First-principles data

With r2SCAN+D3(BJ)-ATM, we obtain for the (110) surface of α-PbO2-type SnO$_2$ (7.3 Å slab) a surface formation energy of 1.57 J/m^2.